Calculated properties

- elementary step CH2C(O)O* + * → CHC(O)O* + H* on Ru(10-11): harmonic transition-state theory on RPBE//rev-vdW-DF2 log10 k_f(200 °C) in s⁻¹ 9.0, log10 k_f(300 °C) in s⁻¹ 9.9, log10 k_f(400 °C) in s⁻¹ 10.5, lg(k_rev/s⁻¹) at 300 °C, site-normalised, unit coverages 7.6
- elementary step CH3O* + * → HCHO* + H* on Mo(321): harmonic transition-state theory on optB88-vdW//rev-vdW-DF2 (remark: the same calculation in rev-vdW-DF2 missed its lab check on barriers) log10 k_f(200 °C) in s⁻¹ 5.4, log10 k_f(300 °C) in s⁻¹ 6.6, log10 k_f(400 °C) in s⁻¹ 7.5, lg(k_rev/s⁻¹) at 300 °C, site-normalised, unit coverages 5.8